According to r2SCAN+rVV10, C16H20BrN in P21 has a hole mass along an axis tilted 3° from [101] of 7.5 m₀ and a hole effective mass along [010] of 32 m₀.
According to r2SCAN, RhSr₃Zn₃ in C2/m has a calculated band gap of 0.0 eV.
At the r2SCAN level, AlBa₂BiO₆ in R3̄m shows a formation energy from the elements of -2.4 eV per atom.
At the r2SCAN+rVV10 level, scandium sesquiselenide in R3̄m shows an energy separation between the two highest valence bands of 0.18 eV.
According to r2SCAN+rVV10, technetium(IV) bromide in Pbca has a paramagnetic Curie–Weiss temperature of -52 K.
According to r2SCAN, Ca₂Zn in I4/mcm has a Ca–Zn nearest-neighbor distance of 3.22 Å.
At the r2SCAN level, Hf₂NiZn₃ in Pmm2 shows an elastic modulus c44 of 60.3 GPa, an elastic modulus c55 of 63.0 GPa and an elastic modulus c66 of 70.2 GPa.
At the r2SCAN level, AsSeSm in P4/nmm shows a Bader partial charge averaged over Sm sites of 1.78 e, a Bader partial charge averaged over As sites of -0.56 e and a Bader partial charge averaged over Se sites of -1.22 e.
According to r2SCAN, Hf₂Ir₃Yb in P4/mmm has a formation energy from the elements of -0.9 eV per atom.
According to r2SCAN, AsInOSr in P6₃mc has a r2SCAN gap without SOC of 1.41 eV.
At the HSE06 level, C₁₆H₁₃FO₂S in P1̄ shows a calculated min. direct gap of 3.54 eV and a bandgap calculated with spin–orbit coupling (SOC) of 3.51 eV.
According to r2SCAN+rVV10, At₃FrLi₂ in Cmcm has a mean atoms-in-molecules (AIM) basin volume for Fr of 48.6 Å³, a mean atoms-in-molecules (AIM) basin volume for Li of 4.1 Å³ and a mean atoms-in-molecules (AIM) basin volume for At of 63.2 Å³.
At the r2SCAN level, La₂NNiPt in P2₁/m shows an average volume per atom of 20 A^3/atom.
At the r2SCAN+rVV10 level, InLaSb₂ in P4/mmm shows an In–Sb nearest-neighbor distance of 3.34 Å and a La–Sb nearest-neighbor distance of 3.34 Å.
At the r2SCAN + SOC level, AuCuSe₄ in P2₁/m shows a magnitude of the valence-band spin splitting of 0.00 meV, a valence-band spin-splitting coefficient α of 0.00 eV Å, a conduction-electron spin splitting of 0.00 meV and a conduction-band spin-splitting constant α of 0.00 eV Å.
At the r2SCAN+rVV10 level, AgBr₅K₂Mg in Cmc2₁ shows a m*h,a of 2.5 m₀, a c-axis hole mass mh,c of 7.2 m₀ and a hole effective mass along [010] of 17 m₀.
At the r2SCAN+U+rVV10 level, AgVI3 in R-3 shows an ab-plane effective electron mass of 1.7 m₀ and an electron effective mass along c of 1.8 m₀.
According to r2SCAN, V3CrIr6 in P21/m has a DOS(EF) of 0.65 per eV per atom.
At the r2SCAN level, BaCuS₃Sc in Cmcm shows a centre of gravity of the occupied S 3p states with respect to the top of the valence band of -3.14 eV.
At the r2SCAN level, La2MgCo2 in P4/mbm shows a magnetic moment per atom of 0.0 Bohr magnetons per atom.
At the r2SCAN+rVV10 level, C₁₇H₂₀F₂N₄O₃S in P1 shows a Bader partial charge averaged over C sites of 0.25 e, a Bader partial charge averaged over H sites of 0.09 e, a Bader partial charge averaged over O sites of -1.29 e, a Bader partial charge averaged over N sites of -0.97 e, a Bader partial charge averaged over S sites of 3.13 e and a Bader partial charge averaged over F sites of -0.70 e.
At the r2SCAN+rVV10 level, C₁₈H₂₆Lu₂N₂O₂₀ in P1̄ shows a mean atoms-in-molecules (AIM) basin volume for N of 15.0 Å³, a mean atoms-in-molecules (AIM) basin volume for H of 3.4 Å³, a mean atoms-in-molecules (AIM) basin volume for Lu of 11.4 Å³, a mean atoms-in-molecules (AIM) basin volume for C of 8.1 Å³ and a mean atoms-in-molecules (AIM) basin volume for O of 16.8 Å³.
At the r2SCAN level, Pd₄SiY in Cmmm shows a mean atoms-in-molecules (AIM) basin volume for Y of 15.2 Å³, a mean atoms-in-molecules (AIM) basin volume for Pd of 18.2 Å³ and a mean atoms-in-molecules (AIM) basin volume for Si of 13.6 Å³.
According to r2SCAN+rVV10, BiSn in Fmmm has a bulk resistivity times mean free path along the axis where the product is largest of 14.8 ×10⁻¹⁶ Ω m².